Within GGA-PBEsol, the (100) tetragonal CuNaSe surface (space group #129) (4.0 Å thick layer) is found to have a conduction band minimum below the vacuum level of 2.69 eV.

the (010) orthorhombic O4TiW surface (space group #65) (6.9 Å thick layer) was studied in PET-MAD-S 1.6 (machine-learned potential), where its surface energy equals 0.94 J/m2.

Within GGA-PBE, Si_P in wurtzite boron monophosphide (space group #186) (1 of 18 replaced) (remark: doubtful: it includes the strain energy of another functional's geometry) is found to have a substitution energy E_sub of 1.60 eV.

A sheet of HfSeTe (space group P3m1) (1 layer) was studied in PBE+D3(BJ), where its heat of formation equals -0.95 eV per atom.

Ag_Au in cubic AuGeLi2 (space group #216) (1 of 8 replaced) was studied in PBE+D3(BJ), where its mean density of states in a window of roughly ±0.4 eV centred on EF equals 0.240 states/eV per atom.

Within GGA-PBEsol, L12 Ag3Au is found to have a mean density of states in a window of roughly ±0.4 eV centred on EF of 0.269 states/eV per atom, a Hill shear modulus of 35.66 GPa, a Young's modulus E in the Hill approximation of 98.21 GPa, a maximum zone-centre phonon frequency ω_max of the modelled cell of 173.0 1/cm, a ΔH_mix from the Fm-3m end members Ag and Au of -45.04 meV/atom and a polycrystalline Poisson's ratio ν (Hill average) of 0.377.

Within GGA-PBEsol, orthorhombic Ni2Pt (space group #71) is found to have a lattice parameter a of 2.632 angstrom, a cell length b of 3.562 angstrom, a c of 7.739 angstrom, a density ρ of 14.30 g/cm³, an average distance from each atom to its closest neighbor of 2.538 angstrom and a minimum nearest-neighbour distance of 2.533 angstrom.

Within PET-OMAD-S (machine-learned potential), tetragonal CHfNTi (space group #99) is found to have a Hill shear modulus of 175.6 GPa, a Young's modulus E in the Hill approximation of 426.1 GPa, a single-crystal elastic constant C11 of 486.4 GPa, a single-crystal elastic constant C12 of 171.6 GPa, a single-crystal elastic constant C13 of 94.30 GPa and a single-crystal elastic constant C33 of 535.1 GPa.

Zn substituting for Li in LiAlO2 (space group Pna21) (1 in 8) was studied in GGA-PBEsol, where its lattice parameter a equals 5.316 angstrom, its cell length b equals 6.329 angstrom, its c equals 4.960 angstrom, its ⟨d⟩ from the doped site to its 4 NNs equals 2.084 angstrom and its change in average atomic volume equals 3.033 %.

the (110) orthorhombic Cs2F3H3Pt surface (space group #42) (6.2 Å thick layer) was studied in HSE06 hybrid DFT, where its theoretical band-gap energy equals 4.08 eV.

the (101) tetragonal As2Fe2K surface (space group #139) (3.6 Å thick layer) was studied in PET-OMat-S (machine-learned potential), where its surface energy equals 0.78 J/m2.

As measured, InAs (F-43m) has a longitudinal speed of sound of 4.35 km/s, a transverse speed of sound of 2.35 km/s and a Debye temperature of 249 K (sphalerite). Within PBE+D3(BJ), zinc-blende InAs (space group F-43m) (remark: doubtful) is found to have an aggregate compressional wave velocity VP of 3.573 km/s, an isotropic aggregate VS of 1.494 km/s and a Debye temperature (elastic) of 164.6 K.

the (001) monoclinic Ga4Ni3 surface (space group #12) (4.6 Å thick layer) was studied in GGA-PBE, where its average distance from each atom to its closest neighbor equals 2.398 angstrom, its film thickness t from the outermost nuclear positions equals 3.131 angstrom and its minimum nearest-neighbour distance equals 2.370 angstrom.

P_Se (site 2 of 4) in trigonal SSeW (space group #156) (1 of 12 replaced) was studied in DFT-LDA (remark: doubtful), where its cell spin magnetic moment equals 0.010 Bohr magnetons and its maximum spin magnetic moment on a single atom equals 0.002 Bohr magnetons.

Va_C^{0} in hexagonal C6Y (space group #194) (42-site supercell, μ_C at the C-rich limit) was studied in vdW-DF (remark: doubtful: it includes the strain energy of another functional's geometry), where its E_form equals 1.42 eV.

Within RPBE, the (100) surface of Pd2GeSi (space group P21) (14.8 Å film) is found to have a work function Φ of 4.41 eV.